crystal  space group  method  remark  result
monoclinic Sr$_{4}$Ti$_{2}$Ge$_{3}$O$_{10}$  C2/m, monoclinic  r²SCAN  -  density 5.44 g/cm³; energy above competing phases 170 meV/atom; cohesive energy 5.64 eV/atom; states at Fermi level 0.08 per eV per atom
tetragonal K$_{4}$HfMn$_{2}$As$_{4}$  I$\bar{4}$2m, tetragonal  a study of an altermagnet's splitting in HSE06 (with r2SCAN+rVV10's k-mesh correction)  from a coarse k-mesh  mean altermagnetic splitting in HSE06 0.359 eV
CaEu4N3  C2/m  r2SCAN+U  -  energy of the trivalent state above the divalent one 0.17 eV per ion; shrinkage in volume from the divalent to the trivalent state 8.6 %
monoclinic KSbSiS$_{4}$  P2$_{1}$, monoclinic  GGA-PBE  -  net magnetic moment 0.00 μB/atom
orthorhombic ThNi$_{2}$Si  Cmcm, orthorhombic  r²SCAN  -  density 9.47 g/cm³; energy above competing phases 91 meV/atom; cohesive energy 5.61 eV/atom; states at Fermi level 0.67 per eV per atom
tetragonal VMn$_{4}$B$_{2}$P  I4/mcm, tetragonal  r²SCAN  -  net magnetic moment 1.04 μB/atom
cubic NaScPb  F$\bar{4}$3m, cubic  HSE  -  computed least direct gap 1.26 eV
orthorhombic Sr$_{2}$MgMnO$_{5}$  Amm2, orthorhombic  r2SCAN+U  -  computed band gap 2.47 eV
tetragonal Fr$_{5}$Pb$_{2}$F$_{9}$  I4/mmm, tetragonal  r²SCAN  -  formation energy -2.69 eV/atom
orthorhombic KGeCl$_{3}$  P2$_{1}$2$_{1}$2$_{1}$, orthorhombic  r2SCAN+rVV10  -  density 2.69 g/cm³; energy above competing phases -29 meV/atom; cohesive energy 3.32 eV/atom
monoclinic KLiFeO(PO$_{4}$)  P2$_{1}$, monoclinic  r²SCAN  -  computed band gap 2.57 eV
cubic RbNa$_{2}$Bi  Fm$\bar{3}$m, cubic  r²SCAN  -  formation energy -0.50 eV/atom
orthorhombic Li$_{4}$H(NH$_{2}$)$_{3}$  Pmm2, orthorhombic  HSE  -  computed band gap 4.62 eV
orthorhombic PuSc$_{4}$  Amm2, orthorhombic  GGA-PBE  -  largest atomic moment 5.36 μB; magnetisation 0.00 T; size of the spin polarisation at Fermi level 0.0 %; lead of parallel spins over the best other order -109 meV per magnetic atom
trigonal Ru$_{2}$Al$_{3}$  P$\bar{3}$m1, trigonal  r²SCAN  -  volume 15.3 Å³/atom
orthorhombic NaLi$_{2}$P  Pmmn, orthorhombic  a fit to the RPA's screening (on r2SCAN's bands)  -  inverse range of the screening 1.07 Å⁻¹
hexagonal SrVTe$_{3}$  P6$_{3}$/mmc, hexagonal  GGA-PBE  -  computed band gap 0.00 eV
tetragonal FeCo$_{3}$  P4/mmm, tetragonal  r²SCAN  -  formation energy -0.10 eV/atom
orthorhombic MgCd$_{2}$S$_{3}$  Immm, orthorhombic  r2SCAN+rVV10  -  density 4.96 g/cm³; energy above competing phases 45 meV/atom; cohesive energy 3.33 eV/atom
rhombohedral AlSi$_{4}$C$_{4}$N  R3m, rhombohedral  r2SCANh  -  volume 10.3 Å³/atom
rhombohedral Ba$_{2}$IrTaSe$_{6}$  R$\bar{3}$, rhombohedral  r2SCAN+rVV10  -  density 7.42 g/cm³; energy above competing phases 230 meV/atom; cohesive energy 4.84 eV/atom
orthorhombic Rh$_{2}$TeS$_{2}$  Pbcn, orthorhombic  HSE  -  computed least direct gap 0.17 eV
hexagonal TaSi$_{2}$  -  r²SCAN  -  net magnetic moment 0.00 μB/atom
tetragonal SrYOs$_{3}$Si$_{3}$  P4/nmm, tetragonal  r²SCAN  -  density 9.16 g/cm³; cohesive energy 6.13 eV/atom; states at Fermi level 0.54 per eV per atom
orthorhombic BaPdAs$_{2}$  Cmcm, orthorhombic  r²SCAN  -  net magnetic moment 0.00 μB/atom
orthorhombic Na$_{2}$MgCl$_{4}$  Pbam, orthorhombic  r²SCAN  -  volume 22.2 Å³/atom
rhombohedral V$_{2}$RhSb$_{3}$  R$\bar{3}$c, rhombohedral  r²SCAN  -  density 7.68 g/cm³; energy above competing phases 122 meV/atom; cohesive energy 4.01 eV/atom; states at Fermi level 0.48 per eV per atom
monoclinic Cs$_{2}$Cu$_{4}$ClF$_{11}$  C2, monoclinic  HSE  -  net magnetic moment 0.00 μB/atom
PbS  P63/mmc  GGA-PBE  -  net magnetic moment 0.00 μB/atom
orthorhombic Na$_{5}$InS$_{4}$  I222, orthorhombic  r²SCAN  -  computed least direct gap 2.67 eV
hexagonal LaPtBe  P6$_{3}$/mmc, hexagonal  r²SCAN  -  net magnetic moment 0.00 μB/atom
rhombohedral YOBr  R$\bar{3}$m, rhombohedral  a learned potential, harmonic, on a structure that the potential relaxed and DFT didn't  -  lowest optical phonon at Γ (negative if imaginary) by a learned potential 80 cm⁻¹; highest phonon at Γ without the LO shift by a learned potential 515 cm⁻¹; lowest phonon among the waves that double the cell (negative if imaginary) by a learned potential 14 cm⁻¹; most imaginary phonon (negative, or 0 if there is none) by a learned potential 0 cm⁻¹; top of the phonon spectrum by a learned potential 589 cm⁻¹; mean phonon frequency by a learned potential 245 cm⁻¹